Calculated properties

compound & system & functional & remark & trap energy E_T − E_V for the +2/0 transition, with respect to the Si0.75Ge0.25 valence band [eV] & trap energy E_T − E_V for the +1/0 transition, with respect to the Si0.75Ge0.25 valence band [eV] \\
\hline
P on Si's site with added H near the interface of SiO2 on Si0.75Ge0.25(001) strained to Si & 3.5 Å into the Si0.75Ge0.25 from interface 1 & r2SCAN & one site in one model; one charge is only metastable; the passivant doesn't stay bonded at the defect; the same calculation in HSE06 missed its lab check & -0.11 & -0.21 \\